Calculated properties

[DLPNO-CCSD(T)/CBS//B3LYP-D4 plus ωB97M-V/SMD solvation] HCl + Ge(OH)2(GeH3)(OGeH3) reaction yielding GeH3(OH) + GeCl(OH)2(GeH3) in water, purely implicit solvation in pure water, undissociated molecules at 1 M (remark: checked against only a few measurements): G(products) − G(reactants) at 25 °C = -37.5 kJ mol⁻¹
[DLPNO-CCSD(T)/CBS//B3LYP-D4 plus ωB97M-V/SMD solvation] aqueous reaction H2O + Sn(OH)(OSnOH) → Sn(OH)2 + Sn(OH)2, purely implicit solvation in pure water, undissociated molecules at 1 M (remark: checked against only a few measurements): G(products) − G(reactants) at 25 °C = -3.7 kJ mol⁻¹
[r2SCAN-D4/SMD//B3LYP-D4] Si(OH)2(NH2)2 + H2O2 reaction yielding NH3 + Si(OH)2(NH2)(OOH) in water, purely implicit solvation in pure water, undissociated molecules at 1 M (remark: checked against only a few measurements): G(products) − G(reactants) at 25 °C = -33.1 kJ mol⁻¹
[PBE0-D3(BJ)/SMD//B3LYP-D4] aqueous reaction HOOCCOOH + Ge(OH)3(OGe(OH)3) → Ge(OH)3(OC(O)(C(O)(OH))) + Ge(OH)4, purely implicit solvation in pure water, undissociated molecules at 1 M (remark: checked against only a few measurements): G(products) − G(reactants) at 25 °C = 5.3 kJ mol⁻¹
[PBE0-D3(BJ)/SMD//B3LYP-D4] reaction of Si(OH)3(Ge(SiH3)3) with H2O in water to yield Si(OH)4 and GeH(SiH3)3, purely implicit solvation in pure water, undissociated molecules at 1 M (remark: checked against only a few measurements): G(products) − G(reactants) at 25 °C = -83.9 kJ mol⁻¹
[PBE0-D3(BJ)/SMD//B3LYP-D4] reaction of Si(NH2)(NHSiH3)3 with H3PO4 in aqueous solution to form NH3 and Si(NHSiH3)3(OP(O)(OH)2), purely implicit solvation in pure water, undissociated molecules at 1 M (remark: checked against only a few measurements): G(products) − G(reactants) at 25 °C = -50.1 kJ mol⁻¹
[DLPNO-CCSD(T)/CBS//B3LYP-D4 plus ωB97M-V/SMD solvation] SiH(NH2)2(SiH3) + H2O2 reaction yielding SiH(NH2)2(OSiH3) + H2O in water, purely implicit solvation in pure water, undissociated molecules at 1 M (remark: checked against only a few measurements): G(products) − G(reactants) at 25 °C = -553.7 kJ mol⁻¹
[LC-ωPBE-D3(BJ)/SMD//B3LYP-D4] S(O)2(OH)(OOH) + SiH2(OH)(GeH3) reaction yielding H2SO4 + SiH2(OH)(OGeH3) in water, purely implicit solvation in pure water, undissociated molecules at 1 M (remark: checked against only a few measurements): G(products) − G(reactants) at 25 °C = -479.9 kJ mol⁻¹
[r2SCAN-D4/SMD//B3LYP-D4] the aqueous reaction Si(NH2)3(NHSiF3) + H3PO4 → Si(NH2)4 + SiF3(OP(O)(OH)2), undissociated molecules at 1 mol/L in pure water, no explicit solvent (remark: checked against only a few measurements): G(products) − G(reactants) at 25 °C = 3.3 kJ mol⁻¹
[ωB97M-V/C-PCM//B3LYP-D4] SiHF(SiH3)2 + NH2OH reaction yielding SiF(ONH2)(SiH3)2 + H2 in water, purely implicit solvation in pure water, undissociated molecules at 1 M (remark: checked against only a few measurements): G(products) − G(reactants) at 25 °C = -70.7 kJ mol⁻¹
[ωB97M-V/C-PCM//B3LYP-D4] the aqueous reaction H2O2 + Si(OH)3(Si(OH)3) → H2O + Si(OH)3(OSi(OH)3), undissociated molecules at 1 mol/L in pure water, no explicit solvent (remark: checked against only a few measurements): G(products) − G(reactants) at 25 °C = -591.5 kJ mol⁻¹
[PBE0-D3(BJ)/SMD//B3LYP-D4] HCl + AlCl2(AsH2)(H2O) reaction yielding AsH3 + AlCl3(H2O) in water, purely implicit solvation in pure water, undissociated molecules at 1 M (remark: checked against only a few measurements): G(products) − G(reactants) at 25 °C = -98.3 kJ mol⁻¹
[DLPNO-CCSD(T)/CBS//B3LYP-D4 plus ωB97M-V/SMD solvation] H2O + Cd(OH)(SeH)(H2O)2 reaction yielding Cd(OH)2(H2O)2 + SeH2 in water, purely implicit solvation in pure water, undissociated molecules at 1 M (remark: checked against only a few measurements): G(products) − G(reactants) at 25 °C = 86.3 kJ mol⁻¹
[ωB97M-V/C-PCM//B3LYP-D4] aqueous reaction SiF3(Si(GeH3)(SiH3)2) + H2O2 → SiF3(OSi(GeH3)(SiH3)2) + H2O, purely implicit solvation in pure water, undissociated molecules at 1 M (remark: checked against only a few measurements): G(products) − G(reactants) at 25 °C = -501.1 kJ mol⁻¹
[r2SCAN-D4/SMD//B3LYP-D4] the aqueous reaction HF + H16Ge10O (SMILES [OH][Ge]12[GeH2][GeH]3[GeH2][GeH]([GeH2][GeH]([GeH2]3)[GeH2]1)[GeH2]2) → H17FGe10O (SMILES [OH][Ge]1([F])[GeH2][GeH]2[GeH2][GeH]([GeH3])[GeH2][GeH]([GeH2]2)[GeH2]1), undissociated molecules at 1 mol/L in pure water, no explicit solvent (remark: checked against only a few measurements; the continuum hydrates HF too weakly): G(products) − G(reactants) at 25 °C = -11.4 kJ mol⁻¹
[r2SCAN-D4/SMD//B3LYP-D4] the aqueous reaction HCl + Sn(OH)(OSnOH) → SnCl(OH) + Sn(OH)2, undissociated molecules at 1 mol/L in pure water, no explicit solvent (remark: checked against only a few measurements): G(products) − G(reactants) at 25 °C = -77.8 kJ mol⁻¹
[ωB97M-V/C-PCM//B3LYP-D4] aqueous reaction H2O + C6H10O3Si2 (SMILES O[Si](O)(O[SiH3])c1ccccc1) → SiH3(OH) + C6H8O3Si (SMILES O[Si](O)(O)c1ccccc1), purely implicit solvation in pure water, undissociated molecules at 1 M (remark: checked against only a few measurements): G(products) − G(reactants) at 25 °C = 5.8 kJ mol⁻¹
[ωB97M-V/SMD//B3LYP-D4] HF + SiH2(OH)(GeH3) reaction yielding SiH2F(GeH3) + H2O in water, purely implicit solvation in pure water, undissociated molecules at 1 M (remark: checked against only a few measurements; the continuum hydrates HF too weakly): G(products) − G(reactants) at 25 °C = -31.9 kJ mol⁻¹, electronic reaction energy ΔE = -41.3 kJ mol⁻¹
[ωB97M-V/C-PCM//B3LYP-D4] HF + Sn(OH)3(OSnF3) reaction yielding SnF4 + Sn(OH)4 in water, purely implicit solvation in pure water, undissociated molecules at 1 M (remark: checked against only a few measurements): G(products) − G(reactants) at 25 °C = -2.0 kJ mol⁻¹
[PBE0-D3(BJ)/SMD//B3LYP-D4] S(O)2(OH)(OOH) + SiH2(OH)(AsH2) reaction yielding H2SO4 + SiH2(OH)(OAsH2) in water, purely implicit solvation in pure water, undissociated molecules at 1 M (remark: checked against only a few measurements): G(products) − G(reactants) at 25 °C = -388.7 kJ mol⁻¹
[PBE0-D3(BJ)/SMD//B3LYP-D4] the aqueous reaction HF + H16GeOSi9 (SMILES [OH][Ge]12[SiH2][SiH]3[SiH2][SiH]([SiH2][SiH]([SiH2]3)[SiH2]1)[SiH2]2) → H17FGeOSi9 (SMILES [OH][Ge]1([F])[SiH2][SiH]2[SiH2][SiH]([SiH3])[SiH2][SiH]([SiH2]2)[SiH2]1), undissociated molecules at 1 mol/L in pure water, no explicit solvent (remark: checked against only a few measurements; the continuum hydrates HF too weakly): G(products) − G(reactants) at 25 °C = 0.3 kJ mol⁻¹
[ωB97M-V/SMD//B3LYP-D4] S(O)2(OH)(OOH) + SiH(GeH3)3 reaction yielding H2SO4 + SiH(GeH3)2(OGeH3) in water, purely implicit solvation in pure water, undissociated molecules at 1 M (remark: checked against only a few measurements): G(products) − G(reactants) at 25 °C = -430.3 kJ mol⁻¹, electronic reaction energy ΔE = -433.3 kJ mol⁻¹
[ωB97M-V/C-PCM//B3LYP-D4] CH3C(O)OOH + SiH2(OH)2 reaction yielding CH3COOH + SiH(OH)3 in water, purely implicit solvation in pure water, undissociated molecules at 1 M (remark: checked against only a few measurements): G(products) − G(reactants) at 25 °C = -448.0 kJ mol⁻¹
[r2SCAN-D4/SMD//B3LYP-D4] Si(OH)2(NH2)(OSiH3) + H2O2 reaction yielding Si(OH)2(NH2)(OOH) + SiH3(OH) in water, purely implicit solvation in pure water, undissociated molecules at 1 M (remark: checked against only a few measurements): G(products) − G(reactants) at 25 °C = 21.9 kJ mol⁻¹
[r2SCAN-D4/SMD//B3LYP-D4] aqueous reaction H5FO9Si6 (SMILES F[Si]12O[SiH]3O[SiH]4O[SiH](O3)O[SiH](O[SiH](O4)O1)O2) + H3PO4 → H8FO13PSi6 (SMILES O=P(O)(O)O[Si]1(F)O[SiH]2O[SiH]3O[SiH](O)O[SiH](O3)O[SiH](O2)O1), purely implicit solvation in pure water, undissociated molecules at 1 M (remark: checked against only a few measurements): G(products) − G(reactants) at 25 °C = 20.0 kJ mol⁻¹
[LC-ωPBE-D3(BJ)/SMD//B3LYP-D4] SiH3(CH3) + H2O2 reaction yielding SiH2(OH)(CH3) + H2O in water, purely implicit solvation in pure water, undissociated molecules at 1 M (remark: checked against only a few measurements): G(products) − G(reactants) at 25 °C = -423.5 kJ mol⁻¹
[LC-ωPBE-D3(BJ)/SMD//B3LYP-D4] reaction of Zr(OH)3(OZrF2(OH)) with HF in water to yield ZrF3(OH) and Zr(OH)4, purely implicit solvation in pure water, undissociated molecules at 1 M (remark: checked against only a few measurements; the continuum hydrates HF too weakly): G(products) − G(reactants) at 25 °C = -46.6 kJ mol⁻¹
[r2SCAN-D4/SMD//B3LYP-D4] aqueous reaction [BF3(OSiH3)]⁻ + H2O → [BF3(OH)]⁻ + SiH3(OH), purely implicit solvation in pure water, undissociated molecules at 1 M (remark: checked against only a few measurements): G(products) − G(reactants) at 25 °C = 3.6 kJ mol⁻¹
[ωB97M-V/C-PCM//B3LYP-D4] aqueous reaction SiF3(C≡CH) + H2O → C2H2 + SiF3(OH), purely implicit solvation in pure water, undissociated molecules at 1 M (remark: checked against only a few measurements): G(products) − G(reactants) at 25 °C = -79.1 kJ mol⁻¹
[ωB97M-V/SMD//B3LYP-D4] H2O2 + SiH2(OH)2 reaction yielding H2O + SiH(OH)3 in water, purely implicit solvation in pure water, undissociated molecules at 1 M (remark: checked against only a few measurements): G(products) − G(reactants) at 25 °C = -448.9 kJ mol⁻¹, electronic reaction energy ΔE = -466.2 kJ mol⁻¹
[ωB97M-V/SMD//B3LYP-D4] formation of P(O)(OH)2(OGe(OH)(OGeH3)2) and GeH3(OH) from H3PO4 and Ge(OH)(OGeH3)3 in water, purely implicit solvation in pure water, undissociated molecules at 1 M (remark: checked against only a few measurements): G(products) − G(reactants) at 25 °C = -4.0 kJ mol⁻¹, electronic reaction energy ΔE = -9.4 kJ mol⁻¹
[ωB97M-V/SMD//B3LYP-D4] aqueous reaction NH2OH + H16O2Si10 (SMILES O[Si]1(O)[SiH]2[SiH2][SiH]3[SiH2][SiH]([SiH2]2)[SiH2][SiH]1[SiH2]3) → H19NO3Si10 (SMILES NO[Si](O)(O)[SiH]1[SiH2][SiH]2[SiH2][SiH2][SiH2][SiH]([SiH2]2)[SiH2]1), purely implicit solvation in pure water, undissociated molecules at 1 M (remark: checked against only a few measurements): G(products) − G(reactants) at 25 °C = -67.9 kJ mol⁻¹, electronic reaction energy ΔE = -108.5 kJ mol⁻¹